amorphous InGaZnO₄, Zn atom (bonded to 4 O; 3.33 Å from the defect) at an O vacancy holding one H (charge -1; as H on metal; the missing O was bonded to 1 Ga and 2 Zn; nearest metals Ga at 1.7 Å, Zn at 1.9 Å, Zn at 2.1 Å, Ga at 3.2 Å and Ga at 3.6 Å) | DFT-r2SCAN (remark: such values missed their lab check; a learned potential made the glass; it may ionize in a larger cell; metals trap two of the electrons, and in HSE06 such forms are almost never as stable as charge +1) | ⁶⁷Zn quadrupole coupling C_Q (eQV_zz/h) 31.2 MHz | quadrupolar asymmetry 0.30